Computed values

crystal	space group	functional	volume [Å³/atom]
KLiCdO2	P3m1	MACE-MPA-0 (machine-learned potential)	15